Simulation summary

r²SCAN+U run on V2MnAg2BaO8 in P-3, (10-10) surface, AgO (out of AgVO2) termination above VO (out of AgVO2) and O finished: filled surface states above valence top = 0.16 eV, tensile surface stress averaged over directions = 0.1 N/m
r²SCAN+rVV10 run on GdK3As2S8 in C2/c, (110) surface, K termination above As finished: filled surface states above valence top = 0.52 eV, tensile surface stress averaged over directions = 0.2 N/m